Computed values

Formula & Symmetry & System & Theory & Remark & Result \\
\hline
zinc-blende boron nitride & - & B$_{\mathrm{N}}$, spin state with total moment 0 μB for defect charge +2 and 1 μB for defect charge +1 & DFT-r2SCAN & the spin is unsure; one charge would lose its carrier to a band; such barriers missed their lab check, and real ones can be far lower & classical barrier for hole capture at charge state +1 (configuration-coordinate diagram) 0.23 eV; Marcus-theory energy barrier to hole capture, initial charge +1 0.21 eV \\
reaction Si$_{3}$H$_{8}$* + Br* → SiH$_{3}$SiH$_{2}$SiH$_{2}$* + HBr* on Si-terminated Mo$_{3}$Si(110) precovered with 7.4 Br per nm² & - & 1.35 nm² surface supercell & r2SCAN+rVV10//rev-vdW-DF2 & not checked against measurements; it may split as it lands & reaction energy for separately adsorbed reactants and products 0.41 eV \\
B1 magnesium oxide & - & H$_{\mathrm{i}}$–N$_{\mathrm{O}}$, charge -1, spin 1/2, about Cs symmetry, nucleus: Mg with 1 H at 1.87 Å and 6 O at 2.07 to 2.19 Å, 1.87 Å from the atom with the most spin & PBEsol on HSE06 geometries & this charge is never the stable one & ²⁵Mg NQCC -1.82 MHz; net unpaired spin inside the atomic Voronoi polyhedron 0.002 electrons \\
SiC & F-43m & interstitial N at the C core of the 90° Shockley partial, Burgers vector 1/6⟨112⟩, line along ⟨110⟩, glide plane (111), core structure: glide set, with the double-period reconstruction, one defect per 12.3 Å of line & dielectric-dependent r2SCAN hybrid on r2SCAN geometries & the same calculation in r2SCAN missed its lab check in Si & binding energy to the dislocation (positive = attractive) for a mid-gap Fermi level, charge state 0 at the core and +1 in the bulk 4.61 eV \\
alpha-gallium nitride & - & Cd$_{\mathrm{Ga}}$–B$_{\mathrm{Ga}}$, charge -1, C1 symmetry, local vibrational mode: the 7th highest of 7, in a phonon gap & DFT-r2SCAN & its lab check passed, but had no case like this & harmonic vibrational wavenumber 443 cm⁻¹; harmonic wavenumber ν̃ after ¹¹B → ¹⁰B isotope substitution of the defect boron atom 447 cm⁻¹ \\
otherwise H-covered Si(110) & - & band of the Si-Cl stretch of Cl bonded to Si (mixed with the motion of the slab's own bonds; one mode per cell) at the reacting site after the step SiCl4(g) → SiCl3* + Cl* (at two bonded surface atoms (bare Si and bare Si)), 1.3 nm² cell & DFT-PBEsol & the product may have lower forms & bond length averaged over the stretching bonds 2.092 Å \\
Al substituting for Ru at the coincidence interface of RuAl(110) with N-terminated TiN(111) & - & one antisite atom per 1.64 nm², matched at 13:21 surface cells, rotated by 11.3°, TiN strained by 1.7% and -1.2% & RPBE & the same calculation in r2SCAN missed its lab check; an idealized interface, with no sites tried inside the TiN & change in work of separation per antisite atom from the Rice–Wang model, antisite on the TiN fracture surface, negative for embrittlement -0.07 eV \\
TaBr$_{5}$ on Si-terminated TaSi$_{2}$(10$\bar{1}$2) with 7.9 Cl atoms per nm² preadsorbed & - & 1.53 nm² surface supercell & rev-vdW-DF2 & the surface itself rearranges; the layer rearranges into a lower form than its reference; may include a further rebuilding of the surface & net adsorbate charge (Bader partitioning of the electron density) 0.02 e; change in surface work function after adsorption -0.18 eV; highest harmonic wavenumber of the adsorbate 278 cm⁻¹ \\
aqueous cleavage of the Si-C bond of SiF3-CH2SiH3 (a cluster model of SiC or SiCO) by F⁻ with NH4⁺ & - & with 3 extra water molecules treated explicitly, 1 mol L⁻¹ preassembled etchant, via an associative pathway & PBE0-D3(BJ)/SMD//B3LYP-D4 & this method missed its lab check & reactant-complex free energy at 25 °C, referenced to the free reactants 51.2 kJ mol⁻¹; Gibbs energy of the first transition state relative to the separated reactants (Si-F forms and Si-O forms, 25 °C) 86.6 kJ/mol; Gibbs free energy of the intermediate (adduct) relative to the separated reactants at 25 °C 25.0 kJ mol⁻¹; ΔG(isolated reactants → transition state 2) for Si–C cleavage accompanied by H transfer at 25 °C 115.2 kJ mol⁻¹; ΔG of the product complex vs. separated reactants (25 °C) -90.4 kJ mol⁻¹ \\
trinickel silicide & Pm$\bar{3}$m & He at a vacancy trap on the Si sublattice, He at a site neighboring 12 Ni & DFT-r2SCAN & - & net Bader charge of helium -0.09 e; V$_{Bader}$(He) 5.0 Å³ \\
platinum & Fm$\bar{3}$m & Ca solute atom at an Pt lattice site, coherent TB on (111), & RPBE on r2SCAN geometries & not checked against measurements & segregation energy at the site closest to the fault plane (negative = bound) -0.070 eV; segregation energy at the lowest-energy site near the fault (negative = bound) -0.138 eV \\
amorphous In-Ga-Zn oxide (In:Ga:Zn = 1:1:2) & - & O atom (neighbours Ga at 1.85 Å (which has 4 O), Ga at 1.87 Å (4 O), Zn at 1.89 Å (4 O); 3.71 Å from the defect) at an O vacancy (charge 0; the missing O was bonded to 2 Ga and 1 Zn; nearest metals Zn at 1.5 Å, Ga at 1.8 Å, Ga at 2.1 Å, Zn at 3.1 Å and Zn at 3.3 Å), 1 eV broadening, energy scale calibrated to ZnO's measured peak & r2SCAN with half a core hole & such values missed their lab check; a learned potential made the glass; includes a lasting rearrangement of the glass & oxygen K-edge XAS onset (0.25 Mb cross-section threshold) 532.74 eV; E$_{centroid}$ (O K-edge XAS, 528–548 eV) 539.39 eV; E$_{peak}$ (O K-edge XAS, peak 1 of 3) 537.6 eV; hν at the 2nd of 3 O K-edge absorption maxima 543.2 eV; E$_{peak}$ (O K-edge absorption, peak 3 of 3) 544.9 eV \\
titanium & P6$_{3}$/mmc & Cl–vacancy complex, Cl at a site neighboring 5 Ti & DFT-r2SCAN & - & d$_{min}$(Cl-Ti) 2.34 Å; Cl–vacancy distance (vacancy on the nearest ideal Ti site) 1.46 Å \\
non-crystalline In-Zn oxide of metal composition In:Zn = 2:1 & - & O atom (bonded to 2 In and 2 Zn at 2.01 to 2.25 Å), quenched sample no. 5, free of defects & r2SCAN with semicore states & such values missed their lab check; a learned potential made the glass & nuclear quadrupole coupling constant C_Q of ¹⁷O 1.32 MHz \\
a-InGaZnO (In:Ga:Zn = 2:3:1) & - & Ga atom (with a share of the trapped electrons; neighbours O at 1.86, 1.92, 2.01 and 2.35 Å; nearest metal In at 2.76 Å; 3.54 Å from the defect) at an O vacancy holding one H (charge -1; as H on metal; the missing O was bonded to 2 In, 1 Ga and 1 Zn; nearest metals In at 2.1 Å, Zn at 2.1 Å, Ga at 2.3 Å, In at 2.9 Å and Ga at 3.4 Å) & HSE06 on r2SCAN geometries & such values missed their lab check; a learned potential made the glass; it may ionize in a larger cell; metals trap two of the electrons, and in HSE06 such forms are almost never as stable as charge +1 & C_Q(⁷¹Ga) -10.1 MHz; EFG tensor asymmetry 0.62 \\
interstitial H in amorphous In-Ga-Sn oxide (In:Ga:Sn = 4:1:1) & - & charge +1, as a hydroxyl whose O is bonded to Ga at 2.04 Å, In at 2.33 Å, In at 2.38 Å, with the next O 1.7 Å from H & DFT-r2SCAN & a learned potential made the glass; this method's wavenumbers just missed their lab check & O-H stretching frequency in the harmonic approximation 3018 cm⁻¹; interatomic distance of the O–H bond 1.001 Å; q$_{Bader}$(H) 0.62 e \\
monoclinic HfO2 & P21/c & Sn on Hf's site next to Y on Hf's site, charge 0, spin 1/2, about C1 symmetry, nucleus: Hf with 7 O at 2.00 to 2.32 Å, 2.16 Å from the atom with the most spin & PBEsol on HSE06 geometries & - & net unpaired spin inside the atomic Voronoi polyhedron -0.010 electrons \\
SrO/BaO superlattice (rock salt, (111) orientation) & - & alternating 2 and 2 cation layers, zero stress, space group R$\bar{3}$m, pseudocubic axes with a ≤ b ≤ c & r2SCAN+rVV10 & not checked against measurements & cell length a 5.332 Å; length of lattice vector b 5.332 Å; c lattice parameter 5.332 Å; unit-cell volume per formula unit (V/Z) 37.89 Å³; largest departure of a unit-cell angle from 90° 0.3 deg \\
gaseous RhF4 & - & 10 Pa mixed with 100 Pa of N$_{2}$ & unimolecular rate theory on CCSD(T)//PBE0-D3(BJ) & the same calculation in ωB97M-V missed its lab check on main-group rates; a large T1 diagnostic; the program warned about an electronic state & log k upper limit (base 10, k in s⁻¹) for total one-step unimolecular decomposition at 100 °C -20.2; log k upper limit (base 10, k in s⁻¹) for total one-step unimolecular decomposition at 200 °C -13.1; log k upper limit (base 10, k in s⁻¹) for total one-step unimolecular decomposition at 300 °C -8.6; log k upper limit (base 10, k in s⁻¹) for total one-step unimolecular decomposition at 400 °C -5.5; temperature for an upper-limit total one-step unimolecular decomposition rate of 0.01 s⁻¹ 570 °C \\
beta-silicon nitride & - & Si$_{\mathrm{N}}$–Mg$_{\mathrm{Si}}$, N site with 3 Si ligands, mean bond length 1.73 Å, net spin moment 1 μB when the charge is 0 and 0 μB when it is -1, metastable geometry at charge 0 & HISS & it has rearranged away from the named sites & generalised configuration coordinate offset ΔQ between the 0 and -1 charge states 2.79 amu^½ Å; maximum atomic displacement between charge states 0 and -1 0.46 Å \\
MoC & P-6m2 & Rh on C's site, rich limits set by the pure elements or spontaneous vacancies, ignoring other compounds & RPBE on r2SCAN geometries & not checked against measurements & solution energy of Rh under Mo-rich conditions, relative to bulk Rh 5.82 eV; solution energy of Rh under C-rich conditions, relative to bulk Rh 6.19 eV \\
unsupported (101) nanosheet comprising 6 cationic layers of t-Hf$_{0.5}$Zr$_{0.5}$O$_{2}$ (P42/nmc) & - & indexed with a 3.6 × 3.6 × 5.2 Å unit cell, Hf and Zr alternating plane by plane, unpassivated faces, 2 Sm at Hf sites plus 1 vacant O site per 45 Å² cell, dopants in the next-to-outermost cation layer & r2SCAN on r2SCAN+rVV10 geometries & not checked against measurements & Sm substitution energy, bixbyite-structure Sm$_{2}$O$_{3}$ consumed and monoclinic HfO$_{2}$ produced -0.711 eV per Sm; doping-induced change in the vacuum level difference (dopant-side surface minus opposite surface) -1.24 eV \\
underdense amorphous InGaZnO$_{4}$ of density 5.53 g/cm³ & - & In atom (neighbours O at 2.07, 2.13, 2.13, 2.14 and 2.20 Å; nearest metal In at 3.21 Å; 2.72 Å from the defect) at an O vacancy with one H 2.6 Å away (charge 0; as H on metal; the missing O was bonded to 4 In; the metals nearest to the vacant site are In at 2.1 Å, In at 2.2 Å, In at 2.6 Å, In at 2.7 Å and Ga at 3.6 Å) & LAK on r2SCAN geometries & a learned potential made the glass; this form is never the stable one in HSE06 & site-projected s spin magnetisation (PAW sphere) -0.001 electrons; α minus β p-electron population in the atom's PAW sphere -0.001 electrons; atomic d spin population ρ$_{d}$ within the PAW radius 0.000 electrons \\
adsorbate-free (1$\bar{1}$02) surface of alpha-phase Al$_{2}$O$_{3}$ & - & etch step *AlF2 + HF(g) → *AlF2-F + H (on 1 O), where F is shared with Al (HF splitting its H-F bond; once the site has reacted with 2 HF), 1.22 nm² supercell & r2SCAN+rVV10 & charges from the smooth valence density & sum of the Bader charges of the atoms from the gas phase (products adsorbed) -0.21 e \\
N$_{2}$H$_{4}$ on an otherwise clean Al(111) surface & - & molecular adsorption, coverage 0.91 nm⁻² & RPBE & the same calculation in r2SCAN+rVV10 missed its lab check & binding energy to the surface (negative if bound) -0.42 eV \\
Au on Ir's site in amorphous Ir45Ta55 & - & mean over sites & PBEsol on r2SCAN geometries & the same calculation in r2SCAN missed its lab check; a learned potential made the glass; only 2 sites gave a value; sites were chosen for an easy hop of the host's atom & vacancy-hop activation energy relative to Ir self-diffusion (migration barrier difference minus binding energy) -0.39 eV \\
gas-phase dissociation SnCl2(NMe2)⁺ → SnCl2 + NMe2⁺ (rearranged) & - & - & ωB97M-V//ωB97X-D3(BJ) & not checked against measurements; the ion is at best metastable & energy of dissociation at 0 K -1.20 eV \\
thermal ALD of MoSi2 on Si-terminated hexagonal MoSi2(10-11) from Mo((CH3)3CN)2(N(CH3)2)2, then SiH3Cl & - & doses: 10 Pa for 2 s then 100 Pa for 10 s, with 5 s purges & a mean-field microkinetic model on RPBE//rev-vdW-DF2 (worse than guessing on published processes) & this model missed its lab check; growth from the precursor alone may be false; the model has no sink for the precursor's carbon, so any that stays limits growth; some by-products' volatility is assumed; saturation is unsure, as dense layers rebuild the surface; no growth of MoSi2; that may be false, as this functional puts deposition too far uphill & net number of Mo atoms deposited per unit area per cycle at 400 °C 0.00 atoms/nm²; net number of Si atoms deposited per unit area per cycle at 400 °C 0.00 atoms/nm² \\
cobalt disilicide & Fm$\bar{3}$m & vacancy-mediated migration of K, replacing silicon, with a silicon-site vacancy as its partner & DFT-r2SCAN & this method missed its lab check; an upper bound & Q at fixed vacancy concentration -0.48 eV \\
diamond-cubic germanium & - & P$_{\mathrm{Ge}}$–C$_{\mathrm{Ge}}$, spin state with total moment 0 μB for defect charge +1 and 1 μB for defect charge 0 & HISS & a lower electronic state was found; the pair isn't bound at some charges; one vibration describes it poorly; such values missed their lab check & Huang–Rhys factor in charge state +1, starting from the geometry of charge state 0 26; effective harmonic phonon energy of the q = +1 potential energy curve in the +1/0 configuration coordinate diagram 35 meV; effective harmonic phonon energy of the q = 0 potential energy curve in the +1/0 configuration coordinate diagram 17 meV \\
HfO2/SiO2 on Si(110) & - & O atom (bonded to 4 Hf at 2.03 to 2.77 Å; 2.6 Å from the defect's centre; 1.1 Å into the amorphous HfO2 from the SiO2/HfO2 interface nearest the channel's upper face) at an O vacancy (charge 0; 1.5 Å into the amorphous HfO2 from the SiO2/HfO2 interface nearest the channel's upper face) in a stack & PBEsol ΔSCF on HSE06 geometries & atoms' shifts narrowly missed their lab check; one small model of the interface; includes this model's interface dipole & shift in the oxygen 1s binding energy from its average in the interior of the amorphous SiO$_{2}$ on the channel's upper face in the structure without the defect -1.14 eV; initial-state contribution to the O 1s core-level shift, referenced to the mean line in the defect-free amorphous SiO$_{2}$ on the channel's upper face 0.05 eV; final-state part of the O 1s CLS referenced to the defect-free amorphous SiO$_{2}$ mean line on the channel's upper face -1.19 eV \\
bare cubic TaN(100), distorted & - & O atom (bonded to C, and to Ta of the surface; O-C 1.28 Å, O-surface Ta 2.11 Å; one of 2 alike) of intact adsorbed W(CO)6, coverage 0.65 per nm² & PBEsol ΔSCF on r2SCAN+rVV10 geometries & its lab check passed, but had no case like this; the thin slab distorts; the surface is metastable, as it has a lower form; a lower magnetic state wasn't used; the slab is probably too thin, so it may be 0.4 eV off & O 1s binding energy (referenced to the Fermi level, calibrated to one measured line) 531.80 eV \\